Computed values

1. orthorhombic Ga<sub>8</sub>Cu<sub>3</sub>Ni<sub>2</sub> [Cmmm, orthorhombic]: r2SCAN meta-GGA ΔE<sub>f</sub> -0.2 eV atom⁻¹
2. trigonal OsCoPbO<sub>6</sub> [P312, trigonal]: r2SCAN+U Pb-site V<sub>zz</sub> -4.67 ×10²¹ V/m², Pb-site field-gradient asymmetry parameter 0.00, Co-site V<sub>zz</sub> 1.48 ×10²¹ V/m², Co-site field-gradient asymmetry parameter 0.00, magnitude of C<sub>Q</sub>(Co) 15.0 MHz, highest pure quadrupole resonance frequency of cobalt 3.22 MHz
3. tetragonal Au<sub>2</sub>PdMg [P4/mmm, tetragonal]: r2SCAN meta-GGA electronic density of states at the Fermi level N(E<sub>F</sub>) 0.19 per eV per atom
4. tetragonal Ga<sub>2</sub>CoV [P4/mmm, tetragonal]: r2SCAN meta-GGA avg. Bader charge (V) 0.64 e, avg. Bader charge (Co) -0.36 e, avg. Bader charge (Ga) -0.14 e
5. ZnCuYAs2 [P3m1, trigonal]: r2SCAN meta-GGA Zn-site V<sub>zz</sub> -0.76 ×10²¹ V/m², Zn-site field-gradient asymmetry parameter 0.00, magnitude of C<sub>Q</sub>(Zn) 2.25 MHz, highest pure quadrupole resonance frequency of zinc 0.674 MHz
6. tetragonal Pt<sub>3</sub>PdS<sub>4</sub> [P4<sub>2</sub>/m, tetragonal]: r2SCAN meta-GGA elastic modulus c<sub>11</sub> 229 GPa, elastic modulus c<sub>12</sub> 117 GPa, elastic modulus c<sub>13</sub> 113 GPa, elastic modulus c<sub>33</sub> 256 GPa, elastic modulus c<sub>44</sub> 41.0 GPa, elastic modulus c<sub>66</sub> 56.7 GPa
7. cubic AlMgLa<sub>2</sub> [Fm-3m, cubic]: r2SCAN meta-GGA bare Drude plasma energy 2.33 eV, position of the lowest plasmon resonance 4.94 eV, spectral width of the transmission window above the plasmon 0.00 eV, −ε′/ε″ (633 nm) 0.12, solar absorptance α<sub>s</sub> (opaque) 40 %, daylight transmission at 10 nm thickness 19 %
8. rhombohedral ZnAuPdLa [R3m, rhombohedral]: r2SCAN meta-GGA elastic modulus c<sub>11</sub> 140 GPa, elastic modulus c<sub>12</sub> 73.0 GPa, elastic modulus c<sub>13</sub> 65.9 GPa, elastic modulus c<sub>33</sub> 109 GPa, elastic modulus c<sub>44</sub> 27.5 GPa, elastic modulus c<sub>14</sub> 2.1 GPa
9. tetragonal AgZr<sub>2</sub>Y [P4mm, tetragonal]: r2SCAN meta-GGA spectral width of the indefinite-permittivity range 0.00 eV, average interband ε₂ between 800 and 2500 nm 43
10. tetragonal Ru<sub>2</sub>MnV [P4/mmm, tetragonal]: r2SCAN meta-GGA Drude plasma frequency 3.03 eV, rms band velocity at the Fermi level 2.84 ×10⁵ m/s, electrical resistivity times electron MFP 17.5 ×10⁻¹⁶ Ω m², lowest plasma frequency ω<sub>p</sub> 2.89 eV, maximum plasma energy ħω_p 3.10 eV, resistivity–mean free path product along the best axis 16.6 ×10⁻¹⁶ Ω m²
11. tetragonal Pt<sub>2</sub>TaTi [P4/mmm, tetragonal]: r2SCAN meta-GGA spectral width of the indefinite-permittivity range 0.00 eV, average interband ε₂ between 800 and 2500 nm 28
12. tetragonal PtFe<sub>4</sub>Hf<sub>5</sub> [P4/mmm, tetragonal]: r2SCAN meta-GGA 5d-projected electron count per Hf site in the occupied bands 3.1, occupied Hf 5d band center relative to the Fermi level -2.52 eV, 3d-projected electron count per Fe site in the occupied bands 6.9, occupied Fe 3d band center relative to the Fermi level -1.70 eV, 5d-projected electron count per Pt site in the occupied bands 8.9, occupied Pt 5d band center relative to the Fermi level -4.46 eV
13. monoclinic MoAg<sub>2</sub>I<sub>4</sub>O<sub>14</sub> [C2/c, monoclinic]: HSE06 hybrid DFT computed minimum direct band gap 3.34 eV, computed band gap with SOC 3.14 eV, computed E<sub>g</sub>^dir (with SOC) 3.26 eV
14. monoclinic Al<sub>2</sub>Sr<sub>2</sub>Ge<sub>3</sub> [C2/m, monoclinic]: r2SCAN meta-GGA bulk elastic modulus 51 GPa
15. C15H10N4O2 [P-1]: r2SCAN+rVV10 V/N 9 Å3/atom
16. monoclinic Cr<sub>2</sub>Sr<sub>5</sub>N<sub>6</sub> [C2/c, monoclinic]: HSE06 hybrid DFT computed E<sub>g</sub> 1.4 eV
17. rhombohedral VTiS<sub>3</sub> [R-3, rhombohedral]: r2SCAN meta-GGA mean V spin magnetic moment including the spin polarization it induces 2.47 μB
18. tetragonal Rh<sub>2</sub>YSi<sub>2</sub> [P4/nmm, tetragonal]: r2SCAN meta-GGA electronic density of states at the Fermi level N(E<sub>F</sub>) 0.53 per eV per atom
19. Ca2PdPt3Ge4 [P-4m2]: r2SCAN meta-GGA 4p-projected electron count per Ge site in the occupied bands 3.0, occupied Ge 4p band center relative to the Fermi level -3.77 eV
20. triclinic LiNaB<sub>2</sub>N<sub>2</sub>H<sub>10</sub> [P-1, triclinic]: r2SCAN meta-GGA Na-site V<sub>zz</sub> -0.46 ×10²¹ V/m², Na-site field-gradient asymmetry parameter 0.88, magnitude of C<sub>Q</sub>(Na) 1.15 MHz, highest pure quadrupole resonance frequency of sodium 0.645 MHz, Li-site V<sub>zz</sub> -0.186 ×10²¹ V/m², Li-site field-gradient asymmetry parameter 0.18
21. triclinic BaO<sub>2</sub>F<sub>3</sub> [P-1, triclinic]: r2SCAN+rVV10 elastic modulus c<sub>45</sub> -1.3 GPa, elastic modulus c<sub>46</sub> -0.1 GPa, elastic modulus c<sub>56</sub> 0.7 GPa
22. La2AuSn2 [C2/m]: r2SCAN meta-GGA bulk elastic modulus 69 GPa
23. orthorhombic AuTiZr<sub>2</sub> [Ama2, orthorhombic]: r2SCAN meta-GGA 4d-projected electron count per Zr site in the occupied bands 3.2, occupied Zr 4d band center relative to the Fermi level -1.49 eV, 3d-projected electron count per Ti site in the occupied bands 2.8, occupied Ti 3d band center relative to the Fermi level -1.01 eV, 5d-projected electron count per Au site in the occupied bands 9.4, occupied Au 5d band center relative to the Fermi level -5.23 eV
24. tetragonal PdRh<sub>6</sub>Ru [P4/mmm, tetragonal]: r2SCAN meta-GGA electronic density of states at the Fermi level N(E<sub>F</sub>) 1.12 per eV per atom